First-principles data

crystal & functional & remark & formation energy E_f [eV] \\
\hline
three-coordinate oxygen vacancy neighboring titanium and aluminum in HfO2 at a relative chemical potential Δμ(O) of −0.4 eV & HSE & Fermi level 2 eV below the conduction edge & 3.98 \\